Calculated properties

Crystal, System, Theory, Remark, net per-cycle Hf growth at 100 °C [atoms/nm²], net per-cycle Si growth at 100 °C [atoms/nm²], net per-cycle Hf growth at 200 °C [atoms/nm²], net per-cycle Si growth at 200 °C [atoms/nm²], net per-cycle Hf growth at 300 °C [atoms/nm²], net per-cycle Si growth at 300 °C [atoms/nm²]
"thermal ALD of HfSi on Si-terminated HfSi(210) (axes b < c < a) from Hf(CH3)2Cp2, then SiH3Cl", "doses: 10 Pa for 2 s then 100 Pa for 10 s, with 5 s purges", a mean-field microkinetic model on RPBE//rev-vdW-DF2 (worse than guessing on published processes), "this model missed its lab check; the model has no sink for the precursor's carbon, so any that stays limits growth; no growth of HfSi; that may be false, as this functional puts deposition too far uphill", 0.00, 0.00, 0.00, 0.00, 0.00, 0.00